Simulation summary

crystal	symmetry	case	functional	remark	result
Σ27 (115)[1-10] symmetric tilt grain boundary in bcc W	-	-	DFT (r2SCAN)	this method missed its lab check	grain boundary energy 2.909 J/m²; excess volume per area 0.35 Å
a free-standing (0001) film of 4 cation layers cut from wurtzite (P63mc) ZnO	-	2×2 cell, with 2 × (F⁻ added on the positive face and H⁺ added on the negative face) per 36 Å² cell	r2SCAN+rVV10	not checked against measurements; sensitive to the arrangement of H; the k-mesh can miss a band edge	ionisation energy (polarization's positive face) 6.84 eV; ionisation energy (polarization's negative face) 4.97 eV; electron affinity (polarization's positive face) 5.23 eV; electron affinity (polarization's negative face) 3.36 eV; computed band gap (counting any surface states) 1.62 eV
Al(C2H5)3Cl* + RuCl(CO)3* → Al(C2H5)2Cl* + Ru(C2H5)Cl(CO)3* on RuAl(100) (Al termination)	-	-	rev-vdW-DF2	the barrier may be too low, as DFT didn't follow the whole path; the barrier may be far too high, as the path may not begin at the reactant's lowest pose; an earlier saddle may be higher	Al-C distance in the transition state (breaking bond) 2.80 Å; C-Ru distance in the transition state (forming bond) 2.95 Å; magnitude of the transition state's imaginary frequency (rigid slab) 122 cm-1; net Bader charge on the adsorbate in the transition state -2.63 e; zero-point correction to the forward barrier -0.04 eV
the aqueous cleavage of the Ge-O bond of GeH(GeH3)2-OH (a cluster model of germanium) by H3PO4	-	3 further explicit waters, etchant at 1 mol/L, associative path	LC-ωPBE-D3(BJ)/SMD//B3LYP-D4	this method missed its lab check; no saddle was found, so a constrained structure stands in for it	Gibbs energy of the first transition state relative to the separated reactants (Ge-O forms, 25 °C) 44.8 kJ/mol; Gibbs energy of the second transition state relative to the separated reactants (Ge-O breaks, 25 °C) 11.2 kJ/mol
a-In–Ga–Zn–O with cation ratio In:Ga:Zn = 1:1:2	-	Zn atom (bonded to 4 O; 2.83 Å from the defect) at interstitial H (charge +1; as a hydroxyl; nearest metals Ga at 2.4 Å, Zn at 2.6 Å, Zn at 2.8 Å, Ga at 2.8 Å and In at 3.0 Å)	DFT (r2SCAN)	such values missed their lab check; a learned potential made the glass	quadrupole coupling C_Q of ⁶⁷Zn 19.3 MHz; field-gradient asymmetry η 0.60
isolated neutral Ge–Bi atom pair	-	lowest electronic state found, head-on collision, by centre-of-mass energy	scalar-relativistic MP2	not checked against measurements; lacks spin-orbit coupling, which matters here	distance of closest approach (at 1 eV) 1.922 Å; distance of closest approach (at 3 eV) 1.837 Å; distance of closest approach (at 10 eV) 1.664 Å; distance of closest approach (at 30 eV) 1.444 Å; distance of closest approach (at 100 eV) 1.175 Å
TiN(111), with a full layer of O in the places of the next N, and H on one O in three, carrying the product of Mo(CO)6 → Mo(CO)5* + CO	-	reaction Mo(CO)5* + H2 → MoH(CO)5* + H* (with that H on an atom that held the fragment), 0.93 nm² cell	rev-vdW-DF2//r2SCAN+rVV10	not checked against measurements; other bonds change too; the precursor's own reaction is doubtful	reaction energy (from the separated reactants to the adsorbed products) 0.49 eV
vacuum-separated HfO2 (111) slab containing 8 cation planes and constructed from the non-centrosymmetric orthorhombic structure (space group Pca2_1)	-	polar axis c, with 4 H2O taken up on each face and 1 × (H⁺ taken off on the positive face and H⁺ added on the negative face) per 45 Å² cell	r2SCAN+rVV10	not checked against measurements	spacing between cation layers 1 and 2 (counted from the polarization's positive face) 2.942 Å; spacing between cation layers 2 and 3 (counted from the polarization's positive face) 2.938 Å; spacing between cation layers 3 and 4 (counted from the polarization's positive face) 2.938 Å; spacing between cation layers 4 and 5 (counted from the polarization's positive face) 2.938 Å; spacing between cation layers 5 and 6 (counted from the polarization's positive face) 2.939 Å; spacing between cation layers 6 and 7 (counted from the polarization's positive face) 2.938 Å
bare rutile SnO2(110)	-	recoil ejection of O from the surface, kick along the outward normal to the O atom, which has 2 O-Sn bonds to the surface and is outermost, 1.29 nm² cell at 0 K	DFT (r2SCAN)	-	mean length of its O-Sn bonds to the surface (before the kick) 1.98 Å; Bader charge of the kicked O (before the kick) -1.19 e; mean Bader charge of the Sn bonded to it (before the kick) 2.51 e
t-phase Hf0.5Zr0.5O2 (P42/nmc) doped with 6.25% V (cation-site basis) and 3.12% N (anion-site basis)	-	stress-free, one quasi-random Hf15Zr15V2O62N2 cell	r2SCAN+rVV10	-	volume per cation site 33.31 Å³
isolated neutral B–Ti atom pair	-	lowest electronic state found, relative to the separate atoms	scalar-relativistic MP2	not checked against measurements	interaction energy (0.35 Å apart) 724.2 eV; interaction energy (0.4 Å apart) 519.2 eV; interaction energy (0.45 Å apart) 385.2 eV; interaction energy (0.5 Å apart) 292.9 eV; interaction energy (0.6 Å apart) 172.8 eV; interaction energy (0.7 Å apart) 99.64 eV
CH3 adlayer on the Ni(111) surface	-	0.85 nm² cell	r2SCAN+rVV10//rev-vdW-DF2	not checked against measurements; the surface itself rearranges; a forced packing, past saturation	mean adsorption energy per adsorbate (negative if bound) (11.8 per nm²) -1.30 eV
clean Mo(110)	-	reaction MoO2Cl2 → MoO2Cl* + Cl* at a full inhibitor layer of acetic acid (bound by AcOH → C2H3O* + O* + ½ H2; 3.9 per nm²), 1.54 nm² cell, gas at 10 Pa	transition-state theory on r2SCAN+rVV10	not checked against measurements; the product can fall back, so it assumes a further step that takes 1 s; with estimated vibrations	log10 of the net rate per site in s⁻¹, ignoring competing reactions (250 °C) -8.2; log10 of the net rate per site in s⁻¹, ignoring competing reactions (400 °C) -6.4; log10 of the net rate per site in s⁻¹, ignoring competing reactions (550 °C) -6.9
the gas-phase dissociative electron attachment e⁻ + OsBr → Os⁻ + Br	-	-	r2SCAN-D4//ωB97X-D3(BJ)	not checked against measurements; includes a large, rough spin-orbit shift	thermochemical threshold energy at 0 K 2.24 eV
gas-phase reaction SnCl3(OEt) → SnCl3(OH) + C2H4	-	-	transition-state theory on ωB97M-V//PBE0-D3(BJ)	not checked against measurements	log10 of the high-pressure rate constant in s⁻¹ (200 °C) -12.9; log10 of the high-pressure rate constant in s⁻¹ (300 °C) -8.1; log10 of the high-pressure rate constant in s⁻¹ (400 °C) -4.7
rutile GeO2	P42/mnm	vacancy of Ge, charge 0, spin 1, about Cs symmetry, nucleus: O with 3 Ge at 1.85 to 1.94 Å, 3.7 Å from the atom with the most spin, mean of 2 alike	hybrid DFT (HSE06)	a lower, rearranged state exists; the state is in doubt; the ground state is unsure	principal ¹⁷O hyperfine value (smallest in size) -0.60 MHz; principal ¹⁷O hyperfine value (middle in size) -0.65 MHz; principal ¹⁷O hyperfine value (largest in size) -4.60 MHz; core-polarization part of the isotropic ¹⁷O hyperfine coupling 0.87 MHz
Pt(MeCp)Me3 adsorbed on bare Ge(100), with buckled dimers (p(2×2))	-	coverage 0.78 per nm², intact	RPBE-D3//r2SCAN+rVV10	the same calculation in r2SCAN+rVV10 missed its lab check; partly dissociated, with a bond stretched by over 18%; at best metastable, as a reacted form is lower in r2SCAN+rVV10	adsorption energy (negative if bound) -1.26 eV
ferroelectric LiNbO3	-	Ru substitutional on Nb	DFT (r2SCAN)	-	distance from the Ru atom to its nearest neighbour, O (charge -1) 1.89 Å; displacement of the Ru atom from the lattice site (charge -1) 0.13 Å; distance from the Ru atom to its nearest neighbour, O (charge -2) 1.98 Å; displacement of the Ru atom from the lattice site (charge -2) 0.15 Å; distance from the Ru atom to its nearest neighbour, O (charge -3) 2.01 Å; displacement of the Ru atom from the lattice site (charge -3) 0.18 Å
Ru(10-10) with one top-layer Ru atom replaced by Pt	-	-	rev-vdW-DF2	this method missed its lab check on pure metals	substitution energy (Pt taken from solid Pt, Ru returned to solid Ru) -0.75 eV; segregation energy (from the like site 4.6 Å deep, negative if this site is favored) -0.69 eV
reaction IrCp(CO)2* + O* → IrCp(CO)* + CO2* on Ir(211)	-	-	harmonic transition-state theory on rev-vdW-DF2	this method missed its lab check on barriers; a pose with a barely broken bond is lower; a lower path, on which other bonds change too, may exist; only an estimate, as no saddle converged	log10 of the forward rate constant in s⁻¹ (200 °C, per site at unit coverages) -8.3; log10 of the forward rate constant in s⁻¹ (300 °C, per site at unit coverages) -4.7; log10 of the forward rate constant in s⁻¹ (400 °C, per site at unit coverages) -2.1
gas-phase dissociation tBuCHO → (CH3)3CCO + H	-	parent molecule: 2,2-dimethylpropanal	r2SCAN-D4//ωB97X-D3(BJ)	not checked against measurements	bond dissociation energy at 0 K 3.61 eV
gas-phase dissociative ionization e⁻ + Zn(NEt2)2 → Zn(NEt2)⁺ + NEt2 + 2 e⁻	-	-	r2SCAN-D4//ωB97X-D3(BJ)	not checked against measurements	thermochemical threshold energy at 0 K 9.91 eV
dissociative electron attachment to gas-phase AsH(OH) yielding H⁻ and As(OH)	-	-	CCSD(T)//ωB97X-D3(BJ)	not checked against measurements	thermochemical threshold energy at 0 K 2.07 eV
gold interstitial in amorphous As2Se3	-	mean over cells' lowest sites	PBEsol on r2SCAN geometries	not checked against measurements; a learned potential made the glass; the guest binds to a flaw of the glass in some cells	transition level above valence band (+1/-1) 0.59 eV